DFT results

compound, symmetry, theory, volume [A^3/atom]
Ba₂TeSeS₂, "Pm, No. 6", rev-vdW-DF2, 31.4
Ti₅Al₄, "I4/mmm, No. 139", DFT-PBEsol, 16.0